Computed values

| compound | functional | remark | shortest Si-Si distance [Å] |
|---|---|---|---|
| Σ41 (540)[001] symmetric tilt grain boundary in diamond-cubic Si | r2SCAN | may depend on the cell's size | 2.28 |